Simulation summary

a TiVTc2(311) slab (Fm-3m, no. 225) was studied in r2SCAN, where its electron work function equals 3.81 eV.
Within HSE06 with spin-orbit coupling, ScSbS3 (P2_1/m, no. 11) is found to have a calculated bandgap of 1.31 eV.
ZnAlSbTe (Pmn2_1, no. 31) was studied in r²SCAN+rVV10, where its mean atomic volume equals 28.7 A^3/atom.
Within r2SCAN, CaHf3N4 (Cmmm) is found to have a mean atomic volume of 12.1 A^3/atom.